Computed values

With r²SCAN, we obtain for Ag2 Ca1 In1 S4 in I-42m, #121 a theoretical band gap of 0.00 eV.
With PET-OMAD-S (machine-learned potential), we obtain for germanium-III a bulk modulus of 55 GPa. As measured, it has a bulk modulus of 76 GPa (Ge-III, st12, pressure derivative fixed at 5, compression).